We ran r2SCAN meta-GGA on AlPt3KO8 (R-3m) and found that its volume is 15.4 Å³ per atom.

When IrOsLaSi2 (P4/nmm) is calculated with r2SCAN meta-GGA, the density is 10.78 g/cm³, the energy above competing phases is 1 meV/atom, the cohesive energy is 6.64 eV/atom and the states at Fermi level is 0.43 per eV per atom.

We ran HSE06 hybrid DFT on Sc2MgNa2S5 (R3m) and found that its theoretical least direct gap is 3.05 eV.

When MnNbAs (Pnma) is calculated with DFT (PBE), the formation energy is -0.45 eV per atom.